{"formula": "polar Pca2₁ phase of HfO₂ with 3.12 cat.% Sr and compensating vacancies on 1.56% of O sites", "case": "ε_biax = -2%, (111) film, one Hf₃₁SrO₆₃ SQS, monodomain, axes: 1 long, 3 along P (P = 0 in fluorite)", "xc": "r2SCAN+rVV10", "remark": "not checked against measurements", "second-order elastic constant C11 [GPa]": 435, "second-order elastic constant C22 [GPa]": 400, "second-order elastic constant C33 [GPa]": 386, "second-order elastic constant C23 [GPa]": 133, "second-order elastic constant C13 [GPa]": 137, "second-order elastic constant C12 [GPa]": 175}
{"formula": "Pca2₁ ZrO₂ with La on 3.12% and Ta on 3.12% of the cation sites", "case": "σ = 0, Zr₃₀LaTaO₆₄ SQS (one configuration), monodomain, direction 1 = longest axis, direction 3 = +P defined from the fluorite structure", "xc": "LDA", "remark": "not checked against measurements", "second-order elastic constant C11 [GPa]": 386, "second-order elastic constant C22 [GPa]": 388, "second-order elastic constant C33 [GPa]": 359, "second-order elastic constant C23 [GPa]": 133, "second-order elastic constant C13 [GPa]": 124, "second-order elastic constant C12 [GPa]": 162}
{"formula": "Sc-doped wurtzite AlN with Sc on 27.1% of cation sites", "case": "(0001) film, ε_xx = ε_yy = 0%, single SQS cell (Al₃₅Sc₁₃N₄₈), single ferroelectric domain", "xc": "PBEsol", "remark": "not checked against measurements", "second-order elastic constant C11 [GPa]": 308, "second-order elastic constant C12 [GPa]": 145, "second-order elastic constant C13 [GPa]": 130, "second-order elastic constant C33 [GPa]": 218, "second-order elastic constant C44 [GPa]": 97}
{"formula": "Gd-doped wurtzite Al₀.₈₃Sc₀.₁₇N with Gd on 16.7% of cation sites", "case": "zero stress, single Al₃₂Sc₈Gd₈N₄₈ SQS, monodomain state", "xc": "r2SCAN+rVV10", "remark": "not checked against measurements", "second-order elastic constant C11 [GPa]": 270, "second-order elastic constant C12 [GPa]": 141, "second-order elastic constant C13 [GPa]": 123, "second-order elastic constant C33 [GPa]": 232, "second-order elastic constant C44 [GPa]": 84}
{"formula": "Gd-doped wurtzite GaN with Gd on 8.33% of cation sites", "case": "(0001) film, ε_xx = ε_yy = -3%, single SQS cell (Ga₄₄Gd₄N₄₈), single ferroelectric domain", "xc": "LDA", "remark": "not checked against measurements", "second-order elastic constant C11 [GPa]": 356, "second-order elastic constant C12 [GPa]": 173, "second-order elastic constant C13 [GPa]": 129, "second-order elastic constant C33 [GPa]": 397, "second-order elastic constant C44 [GPa]": 74}
{"formula": "Gd,F-codoped polar orthorhombic HfO₂ (Pca2₁) with Gd on 6.25% of cation sites and F on 3.12% of anion sites", "case": "σ = 0, Hf₃₀Gd₂O₆₂F₂ SQS (one configuration), monodomain, direction 1 = longest axis, direction 3 = +P defined from the fluorite structure", "xc": "PBEsol", "remark": "not checked against measurements", "second-order elastic constant C11 [GPa]": 368, "second-order elastic constant C22 [GPa]": 385, "second-order elastic constant C33 [GPa]": 380, "second-order elastic constant C23 [GPa]": 131, "second-order elastic constant C13 [GPa]": 116, "second-order elastic constant C12 [GPa]": 148}
{"formula": "polar Pca2₁ phase of HfO₂ with 6.25 cat.% Y and compensating vacancies on 1.56% of O sites", "case": "ε_biax = -2%, (111) film, one Hf₃₀Y₂O₆₃ SQS, monodomain, axes: 1 long, 3 along P (P = 0 in fluorite)", "xc": "r²SCAN", "remark": "not checked against measurements", "second-order elastic constant C11 [GPa]": 415, "second-order elastic constant C22 [GPa]": 413, "second-order elastic constant C33 [GPa]": 410, "second-order elastic constant C23 [GPa]": 142, "second-order elastic constant C13 [GPa]": 137, "second-order elastic constant C12 [GPa]": 173}
{"formula": "Pca2₁ ZrO₂ with In on 12.5% and Nb on 12.5% of the cation sites", "case": "σ = 0, Zr₂₄In₄Nb₄O₆₄ SQS (one configuration), monodomain, direction 1 = longest axis, direction 3 = +P defined from the fluorite structure", "xc": "LDA", "remark": "not checked against measurements", "second-order elastic constant C11 [GPa]": 352, "second-order elastic constant C22 [GPa]": 372, "second-order elastic constant C33 [GPa]": 353, "second-order elastic constant C23 [GPa]": 129, "second-order elastic constant C13 [GPa]": 108, "second-order elastic constant C12 [GPa]": 146}
{"formula": "Mg/Zr co-substituted wurtzite AlN with cation-site fractions of 16.7% Mg and 16.7% Zr", "case": "zero stress, single Al₃₂Mg₈Zr₈N₄₈ SQS, monodomain state", "xc": "r²SCAN", "remark": "not checked against measurements", "second-order elastic constant C11 [GPa]": 305, "second-order elastic constant C12 [GPa]": 137, "second-order elastic constant C13 [GPa]": 119, "second-order elastic constant C33 [GPa]": 234, "second-order elastic constant C44 [GPa]": 98}
{"formula": "polar orthorhombic (Pca21) ZrO2 with La on 12.5% of the cation sites and compensating vacancies on 3.12% of the O sites", "case": "stress-free, one quasi-random Zr28La4O62 cell, single domain, axis 1 the long one and 3 along the polarization as counted from fluorite", "xc": "LDA", "remark": "not checked against measurements; the polar phase is strongly distorted", "second-order elastic constant C11 [GPa]": 318, "second-order elastic constant C22 [GPa]": 391, "second-order elastic constant C33 [GPa]": 376, "second-order elastic constant C23 [GPa]": 149, "second-order elastic constant C13 [GPa]": 121, "second-order elastic constant C12 [GPa]": 135}
{"formula": "Zn/Sn co-substituted wurtzite AlN with cation-site fractions of 8.33% Zn and 8.33% Sn", "case": "zero stress, single Al₄₀Zn₄Sn₄N₄₈ SQS, monodomain state", "xc": "HSE06", "remark": "not checked against measurements", "second-order elastic constant C11 [GPa]": 373, "second-order elastic constant C12 [GPa]": 135, "second-order elastic constant C13 [GPa]": 108, "second-order elastic constant C33 [GPa]": 351, "second-order elastic constant C44 [GPa]": 108}
{"formula": "wurtzite ZnO with Mg on 16.7% of the cation sites", "case": "(0001) film at +3% biaxial strain, one quasi-random Zn40Mg8O48 cell, single domain", "xc": "r2SCAN+rVV10", "remark": "not checked against measurements", "second-order elastic constant C11 [GPa]": 199, "second-order elastic constant C12 [GPa]": 115, "second-order elastic constant C13 [GPa]": 107, "second-order elastic constant C33 [GPa]": 139, "second-order elastic constant C44 [GPa]": 48}
{"formula": "wurtzite GaN with Ca on 16.7% of the cation sites and Sn on 16.7% of the cation sites", "case": "stress-free, one quasi-random Ga32Ca8Sn8N48 cell, single domain", "xc": "LDA", "remark": "not checked against measurements; the gap is narrow, which makes responses unsure", "second-order elastic constant C11 [GPa]": 258, "second-order elastic constant C12 [GPa]": 119, "second-order elastic constant C13 [GPa]": 103, "second-order elastic constant C33 [GPa]": 258, "second-order elastic constant C44 [GPa]": 66}
{"formula": "polar o-phase HfO₂ with Ce replacing 12.5% of the cations plane by plane, in adjacent cation planes normal to its a axis", "case": "no applied stress, Hf₂₈Ce₄O₆₄ model cell, single-domain crystal, axis convention: 1 the longest axis, 3 parallel to P on the fluorite-referenced branch", "xc": "HSE06", "remark": "not checked against measurements", "second-order elastic constant C11 [GPa]": 350, "second-order elastic constant C22 [GPa]": 401, "second-order elastic constant C33 [GPa]": 389, "second-order elastic constant C23 [GPa]": 131, "second-order elastic constant C13 [GPa]": 105, "second-order elastic constant C12 [GPa]": 142}
{"formula": "Ce-alloyed polar Pca2₁ HfO₂ with Ce on 3.12% of cation sites", "case": "σ = 0, Hf₃₁CeO₆₄ SQS (one configuration), monodomain, direction 1 = longest axis, direction 3 = +P defined from the fluorite structure", "xc": "r2SCAN+rVV10", "remark": "not checked against measurements", "second-order elastic constant C11 [GPa]": 404, "second-order elastic constant C22 [GPa]": 414, "second-order elastic constant C33 [GPa]": 401, "second-order elastic constant C23 [GPa]": 136, "second-order elastic constant C13 [GPa]": 120, "second-order elastic constant C12 [GPa]": 158}
{"formula": "polar Pca2₁ phase of ZrO₂ with 6.25 cat.% Sm and compensating vacancies on 1.56% of O sites", "case": "σ = 0, Zr₃₀Sm₂O₆₃ SQS (one configuration), monodomain, direction 1 = longest axis, direction 3 = +P defined from the fluorite structure", "xc": "HSE06", "remark": "not checked against measurements", "second-order elastic constant C11 [GPa]": 326, "second-order elastic constant C22 [GPa]": 380, "second-order elastic constant C33 [GPa]": 378, "second-order elastic constant C23 [GPa]": 125, "second-order elastic constant C13 [GPa]": 99, "second-order elastic constant C12 [GPa]": 128}